First-principles data

We ran r2SCAN on SmCdGa (P-62m) and found that its mean Sm on-site force constant is 96 N/m, its mean Cd on-site force constant is 72 N/m and its mean Ga on-site force constant is 88 N/m.
We ran r2SCAN+rVV10 on Cu₂HgSiTe₂Se₂ (Fmm2) and found that its mean Cu on-site force constant is 66 N/m, its mean Hg on-site force constant is 63 N/m, its mean Si on-site force constant is 193 N/m, its mean Te on-site force constant is 142 N/m and its mean Se on-site force constant is 126 N/m.
We ran r2SCAN on MnV₂Se₄ (C2/m) and found that its mean Mn on-site force constant is 68 N/m, its mean V on-site force constant is 156 N/m and its mean Se on-site force constant is 121 N/m.
When InAl₂N₃ (Cc) is calculated with r2SCAN, the mean In on-site force constant is 269 N/m, the mean Al on-site force constant is 327 N/m and the mean N on-site force constant is 301 N/m.
We ran r2SCAN on perovskite RbCaH₃ and found that its mean Rb on-site force constant is 25 N/m, its mean Ca on-site force constant is 103 N/m and its mean H on-site force constant is 38 N/m.
We ran r2SCAN+U on Fe₂Sc₂O₇ (Fd-3m) and found that its mean Fe on-site force constant is 326 N/m, its mean Sc on-site force constant is 138 N/m and its mean O on-site force constant is 167 N/m.
When Sr6Bi3O2 (I4/mmm) is calculated with r2SCAN+rVV10, the mean Sr on-site force constant is 74 N/m, the mean Bi on-site force constant is 63 N/m and the mean O on-site force constant is 80 N/m.
We ran r2SCAN+rVV10 on NiC₆N₂H₄Br₂ (Pmc2₁) and found that its mean Ni on-site force constant is 143 N/m, its mean C on-site force constant is 817 N/m, its mean N on-site force constant is 678 N/m, its mean H on-site force constant is 232 N/m and its mean Br on-site force constant is 64 N/m.
We ran r2SCAN on BaZnO₂ (Cmcm) and found that its mean Ba on-site force constant is 109 N/m, its mean Zn on-site force constant is 171 N/m and its mean O on-site force constant is 131 N/m.
We ran r2SCAN+rVV10 on KHgI₃ (Pna2₁) and found that its mean K on-site force constant is 22 N/m, its mean Hg on-site force constant is 73 N/m and its mean I on-site force constant is 49 N/m.
We ran r2SCAN+rVV10 on 3R-Lu₂CCl₂ and found that its mean Lu on-site force constant is 189 N/m, its mean C on-site force constant is 162 N/m and its mean Cl on-site force constant is 84 N/m.
We ran r2SCAN on ferruccite (NaBF₄) and found that its mean Na on-site force constant is 44 N/m, its mean B on-site force constant is 610 N/m and its mean F on-site force constant is 225 N/m.